gas-phase proton-transfer reaction Ir(CH2CHCH2)(CO)3 + CH3OH → Ir(CH3O)(CO)3 + CH3CHCH2 by ωB97M-V//ωB97X-D3(BJ) -> Eckart tunnelling factor κ at 100 °C for the highest TS 2.8, Eckart tunnelling factor κ at 200 °C for the highest TS 1.9, Eckart tunnelling factor κ at 300 °C for the highest TS 1.5, Eckart tunnelling factor κ at 400 °C for the highest TS 1.4
oxidative addition reaction MoCl4 + N2H4 → Mo(NH2)2Cl4 in the gas phase by ωB97M-V//ωB97X-D3(BJ) -> Eckart transmission coefficient κ at 100 °C (highest TS, triplet pathway) 2.1, Eckart transmission coefficient κ at 200 °C (highest TS, triplet pathway) 1.5, Eckart transmission coefficient κ at 300 °C (highest TS, triplet pathway) 1.3, Eckart transmission coefficient κ at 400 °C (highest TS, triplet pathway) 1.2
the gas-phase reaction Al(CH3CH(CH3)O)(CH3)2 + HOSiH2OSiH2OH → Al(OSiH2OSiH2OH)(CH3CH(CH3)O)(CH3) + CH4, path: direct proton transfer from the second OH; second reactant: a molecular model of a pair of neighbouring silanols; surface modeled: silica by ωB97M-V//ωB97X-D3(BJ) -> Eckart tunnelling factor κ at 100 °C for the highest TS 1, Eckart tunnelling factor κ at 200 °C for the highest TS 1, Eckart tunnelling factor κ at 300 °C for the highest TS 1, Eckart tunnelling factor κ at 400 °C for the highest TS 1
gas-phase ligand exchange between Ir(acac)(CO)2 and BH3 forming IrH(CO)2 and BH2OC(CH3)(CHC(CH3)(O)), acac: acetylacetonate by ωB97M-V//ωB97X-D3(BJ) -> Eckart tunnelling factor κ at 100 °C for the highest TS 1, Eckart tunnelling factor κ at 200 °C for the highest TS 1, Eckart tunnelling factor κ at 300 °C for the highest TS 1, Eckart tunnelling factor κ at 400 °C for the highest TS 1
addition reaction WOCl4 + SiH2Cl2 → W(SiH2ClO)Cl5 in the gas phase by ωB97M-V//ωB97X-D3(BJ) -> Eckart tunnelling factor κ at 100 °C for the highest TS 1, Eckart tunnelling factor κ at 200 °C for the highest TS 1, Eckart tunnelling factor κ at 300 °C for the highest TS 1, Eckart tunnelling factor κ at 400 °C for the highest TS 1
the gas-phase reaction Hf(N(CH3)2)3Cp + HOSiH2OSiH2OH → Hf(OSiH2OSiH2OH)(N(CH3)2)3 + CpH, second reactant: a molecular model of a pair of neighbouring silanols; surface modeled: silica by ωB97M-V//ωB97X-D3(BJ) (remark: another of the model's groups binds in the highest saddle, which may lie too low) -> Eckart tunnelling factor κ at 100 °C for the highest TS 2.4, Eckart tunnelling factor κ at 200 °C for the highest TS 1.8, Eckart tunnelling factor κ at 300 °C for the highest TS 1.5, Eckart tunnelling factor κ at 400 °C for the highest TS 1.4
gas-phase reaction Hf(CH3)2Cp2 + C6H5OH → Hf(OC6H5)(CH3)Cp2 + CH4, second reactant: a molecular model of a phenolic hydroxyl; surface modeled: an oxidised carbon mask, or a resist by ωB97M-V//ωB97X-D3(BJ) -> Eckart tunnelling factor κ at 100 °C for the highest TS 1.4, Eckart tunnelling factor κ at 200 °C for the highest TS 1.2, Eckart tunnelling factor κ at 300 °C for the highest TS 1.2, Eckart tunnelling factor κ at 400 °C for the highest TS 1.1
gas-phase silylation reaction SiH2Cl2 + SiH4 → SiH3SiH2Cl + HCl by ωB97M-V//ωB97X-D3(BJ) -> Eckart tunnelling factor κ at 100 °C for the highest TS 1.8, Eckart tunnelling factor κ at 200 °C for the highest TS 1.4, Eckart tunnelling factor κ at 300 °C for the highest TS 1.3, Eckart tunnelling factor κ at 400 °C for the highest TS 1.2
gas-phase ligand exchange Ir(hfac)(CO)2 + AlH3 → IrH(CO)2 + AlH2(hfac), hfac: hexafluoroacetylacetonate by ωB97M-V//ωB97X-D3(BJ) -> Eckart tunnelling factor κ at 100 °C for the highest TS 1, Eckart tunnelling factor κ at 200 °C for the highest TS 1, Eckart tunnelling factor κ at 300 °C for the highest TS 1, Eckart tunnelling factor κ at 400 °C for the highest TS 1
the gas-phase abstraction Ir(EtCp)(cod) + CH3 → Ir(cyclo[C(CHCH3)CHCHCHCH])(cod) + CH4, cod: 1,5-cyclooctadiene by ωB97M-V//ωB97X-D3(BJ) -> Eckart tunnelling factor κ at 100 °C for the highest TS 8.3, Eckart tunnelling factor κ at 200 °C for the highest TS 3.5, Eckart tunnelling factor κ at 300 °C for the highest TS 2.3, Eckart tunnelling factor κ at 400 °C for the highest TS 1.8
homogeneous gas reaction in which B(CH3)3 and Si2H6 swap ligands to yield BH(CH3)2 and CH3SiH2SiH3 by ωB97M-V//ωB97X-D3(BJ) -> Eckart tunnelling factor κ at 100 °C for the highest TS 1, Eckart tunnelling factor κ at 200 °C for the highest TS 1, Eckart tunnelling factor κ at 300 °C for the highest TS 1, Eckart tunnelling factor κ at 400 °C for the highest TS 1
the gas-phase abstraction NbBr5 + H → NbBr4 + HBr by ωB97M-V//ωB97X-D3(BJ) -> Eckart tunnelling factor κ at 100 °C for the highest TS 1.3, Eckart tunnelling factor κ at 200 °C for the highest TS 1.2, Eckart tunnelling factor κ at 300 °C for the highest TS 1.1, Eckart tunnelling factor κ at 400 °C for the highest TS 1.1
gas-phase ligand exchange Si(CH3)3(N(CH3)2) + Al(CH3)3 → Si(CH3)4 + Al(N(CH3)2)(CH3)2 by ωB97M-V//ωB97X-D3(BJ) -> Eckart tunnelling factor κ at 100 °C for the highest TS 1, Eckart tunnelling factor κ at 200 °C for the highest TS 1, Eckart tunnelling factor κ at 300 °C for the highest TS 1, Eckart tunnelling factor κ at 400 °C for the highest TS 1
gas-phase ligand exchange Pt(MeCp)(CH3)3 + AlI3 → Pt(MeCp)(CH3)2I + Al(CH3)I2 by ωB97M-V//ωB97X-D3(BJ) -> Eckart tunnelling factor κ at 100 °C for the highest TS 1, Eckart tunnelling factor κ at 200 °C for the highest TS 1, Eckart tunnelling factor κ at 300 °C for the highest TS 1, Eckart tunnelling factor κ at 400 °C for the highest TS 1
gas-phase reaction HfI4 + Si(OH)(OSiH3)3 → Hf(OSi(OSiH3)3)I3 + HI, second reactant: a molecular model of a lone silanol; surface modeled: silica by ωB97M-V//ωB97X-D3(BJ) (remark: another of the model's groups binds in the highest saddle, which may lie too low) -> Eckart tunnelling factor κ at 100 °C for the highest TS 1, Eckart tunnelling factor κ at 200 °C for the highest TS 1, Eckart tunnelling factor κ at 300 °C for the highest TS 1, Eckart tunnelling factor κ at 400 °C for the highest TS 1
the gas-phase protolysis SiCl4 + N2H4 → SiCl3NHNH2 + HCl by ωB97M-V//ωB97X-D3(BJ) -> Eckart tunnelling factor κ at 100 °C for the highest TS 1, Eckart tunnelling factor κ at 200 °C for the highest TS 1, Eckart tunnelling factor κ at 300 °C for the highest TS 1, Eckart tunnelling factor κ at 400 °C for the highest TS 1